Calculated properties

* wurtzite aluminum nitride [#186], Ga_Al defect: HSE06 hybrid DFT nearest-neighbour Ga–N distance, charge state 0 1.93 Å, distance of the Ga atom from the lattice site, charge 0 0.01 Å
* Si₂CN₄ (silicon carbodiimide nitride) [#41], Ga_Si defect: r2SCAN meta-GGA (remark: this charge state isn't settled) nearest-neighbour Ga–N distance, charge state -3 1.86 Å, distance of the Ga atom from the lattice site, charge -3 0.16 Å
* α-silicon nitride [#159], Ga_Si defect, on the 6c site with 4 N neighbours at a mean 1.73 Å: r2SCAN meta-GGA nearest-neighbour Ga–N distance, charge state 0 1.84 Å, distance of the Ga atom from the lattice site, charge 0 0.06 Å, nearest-neighbour Ga–N distance, charge state -1 1.85 Å, distance of the Ga atom from the lattice site, charge -1 0.03 Å